Computed values

In5Sn2 in C2/m, #12 by r²SCAN => 400–700 nm absorption cross section per volume of a sphere in water in the small-particle limit 4.8 μm²/μm³, 700–1350 nm absorption cross section per volume of a sphere in water in the small-particle limit 1.6 μm²/μm³
Sc4MgC2S in P-6m2, #187 by r²SCAN => 400–700 nm absorption cross section per volume of a sphere in water in the small-particle limit 18 μm²/μm³, 700–1350 nm absorption cross section per volume of a sphere in water in the small-particle limit 10 μm²/μm³